First-principles data

Crystal; Case; Theory; Remark; Result
CoSi2 thermal ALD with alternating CoCl2 and SiH4 pulses, CoCl2 first, on Si-terminated CoSi2(111); doses: 10 Pa for 2 s then 100 Pa for 10 s, with 5 s purges; a mean-field microkinetic model on RPBE//rev-vdW-DF2 (worse than guessing on published processes); "this model missed its lab check; growth from the precursor alone may be false; some by-products' volatility is assumed; saturation is unsure, as dense layers rebuild the surface; a dose's limit may be the assumed depth at some temperatures"; "lowest temperature of the ALD window (scanned from 50 to 400 °C) 225 °C; highest temperature of the ALD window (scanned from 50 to 400 °C) 400 °C"
thermal ALD of iridium on Ir(111) from cyclopentadienylbis(ethylene)iridium(I) with consecutive O2 and NH3 pulses; doses: 10 Pa for 2 s then 100 Pa for 10 s then 100 Pa for 10 s, with 5 s purges; a mean-field microkinetic model on optB88-vdW//rev-vdW-DF2 (worse than guessing on published processes); "this model missed its lab check; the model has no sink for the precursor's carbon, so any that stays limits growth; near this end, the cycles swing, perhaps falsely, and their mean is taken"; lowest temperature of the ALD window (scanned from 50 to 400 °C) 225 °C